First-principles data

HSE06 gives the Ti-Li pair (Ti_Hf–Li_i) in monoclinic HfO2 (#14) (charge 0, spin 1/2, about C1 symmetry, nucleus: O with 2 Hf at 2.04 to 2.12 Å, 1 Li at 2.10 Å and 1 Ti at 2.12 Å, 2.12 Å from the atom with the most spin) a ¹⁷O A-tensor eigenvalue of smallest magnitude of -2.82 MHz, a ¹⁷O principal hyperfine coupling constant (middle by magnitude) of 4.81 MHz, an oxygen-17 hyperfine interaction tensor eigenvalue farthest from zero of 4.86 MHz and a core-polarization contribution to the ¹⁷O isotropic hyperfine coupling constant of 0.83 MHz.